We ran vdW-DF2 on a neutral H interstitial in 4H-Ge (space group P63/mmc) (72-atom cell, from the pure elements) (remark: doubtful: it includes the strain energy of another functional's geometry) and found that its defect formation energy is 1.66 eV.
When a neutral Se vacancy (site 2 of 2) in Cd6TeS3Se2 (space group Cm) (36-atom cell, from the pure elements) is calculated with r²SCAN+D3(BJ)-ATM (remark: doubtful: it includes the strain energy of another functional's geometry), the defect formation energy is 3.29 eV.
When a neutral Zn-on-Mg antisite in MgZnSi2O6 (space group R3) (40-atom cell, from the pure elements) is calculated with DFT (PBEsol), the defect formation energy is 2.96 eV.
When a neutral vacant H site in MgH$_{4}$O$_{2}$Cl$_{2}$ (space group C2/m) (36-atom cell, μ$_{i}$ = μ$_{i}$(pure element)) is calculated with DFT (PBE), the defect formation energy is 3.10 eV.
When a neutral native N interstitial in HfZrN$_{2}$ (space group P$\bar{3}$m1) (32-atom cell, μ$_{i}$ = μ$_{i}$(pure element)) is calculated with SevenNet-l3i5 (machine-learned potential), the defect formation energy is 2.39 eV.
We ran PET-OMat-S (machine-learned potential) on a neutral vacant Au site in δ-AuSn (space group P6$_{3}$/mmc) (32-atom supercell, Sn-rich conditions) and found that its defect formation energy is 0.36 eV.
When a neutral Mg vacancy (site 2 of 2) in Mg2GeSiN4 (space group Pc) (32-atom cell, from the pure elements) is calculated with DFT (PBE), the defect formation energy is 6.02 eV.
We ran PET-MAD-S 1.6 (machine-learned potential) on a neutral native Sr interstitial in SrAl$_{2}$Si$_{2}$ (space group P$\bar{3}$m1) (30-atom cell, μ$_{i}$ = μ$_{i}$(pure element)) and found that its defect formation energy is 2.10 eV.
When a neutral vacant N site (site 1 of 6) in In$_{5}$AlN$_{6}$ (space group P3m1) (36-atom cell, μ$_{i}$ = μ$_{i}$(pure element)) is calculated with DFT (PBE), the defect formation energy is 2.48 eV.
When a neutral vacant Al site in Y$_{2}$ScAlN$_{4}$ (space group P2/m) (32-atom cell, μ$_{i}$ = μ$_{i}$(pure element)) is calculated with DFT (PBE), the defect formation energy is 6.98 eV.
When a neutral interstitial H atom in D022 TiAl$_{3}$ (space group I4/mmm) (36-atom supercell, Al-rich conditions) is calculated with DFT (PBEsol), the defect formation energy is 0.00 eV.
When a neutral Ga vacancy in In3GaSe3S (space group P3m1) (32-atom cell, from the pure elements) is calculated with r²SCAN+D4 (remark: doubtful: it includes the strain energy of another functional's geometry), the defect formation energy is 2.51 eV.
We ran DFT (LDA) on a neutral vacant O site (next to 2 Ta) in K$_{3}$Ta$_{2}$NbO$_{9}$ (space group P$\bar{3}$m1) (30-atom cell, μ$_{i}$ = μ$_{i}$(pure element)) (remark: doubtful: it includes the strain energy of another functional's geometry) and found that its defect formation energy is 6.21 eV.
When a neutral vacant Zn site in MgZnO$_{2}$ (space group P3m1) (36-atom cell, μ$_{i}$ = μ$_{i}$(pure element)) is calculated with optB88-vdW (remark: doubtful: it includes the strain energy of another functional's geometry), the defect formation energy is 5.91 eV.
We ran DFT (PBE) on a neutral vacant N site in In$_{2}$CN (space group R$\bar{3}$m) (28-atom cell, μ$_{i}$ = μ$_{i}$(pure element)) and found that its defect formation energy is -0.79 eV.
When a neutral Se vacancy in CuInSe2 (space group P-4m2) (32-atom cell, from the pure elements) is calculated with DFT (r2SCAN), the defect formation energy is 2.25 eV.